1. a-InGaZnO$_{4}$ (cooling rate 3 K/ps), Zn atom (neighbours O at 1.90, 1.93 and 1.96 Å; H at 1.73 Å; nearest metal In at 3.04 Å; 1.73 Å from the defect) at interstitial H (charge -1; as H on metal; nearest metals Zn at 1.7 Å, In at 1.8 Å, In at 2.8 Å, Ga at 3.3 Å and Zn at 3.5 Å): LAK ΔSCF on r2SCAN geometries (remark: not checked against measurements; a learned potential made the glass; usually not the lowest form at this charge; without the cell's charged background, about 0.2 eV higher per unit of positive charge) Zn 2p BE shift vs. mean Zn BE of the defect-free film -0.15 eV